First-principles data

crystal & space group & theory & result \\
\hline
Ga$_{2}$In$_{5}$P$_{7}$ & Imm2, #44 & PET-OMat-S (machine-learned potential) & shear modulus (Hill average) 35.36 GPa; Young's modulus (Hill average) 89.09 GPa; highest zone-centre vibration of the computed cell 345.0 cm⁻¹; Poisson's ratio (Hill average) 0.260; Vickers hardness (empirical estimate) 5.339 GPa; longitudinal speed of sound in a polycrystal 4.944 km/s \\
InAl$_{5}$AsSb$_{5}$ & P3m1, #156 & PET-OMat-S+D3(BJ) (machine-learned potential) & shear modulus (Hill average) 27.57 GPa; Young's modulus (Hill average) 70.64 GPa; elastic constant C11 96.55 GPa; elastic constant C12 35.91 GPa; elastic constant C13 29.01 GPa; elastic constant C33 103.1 GPa \\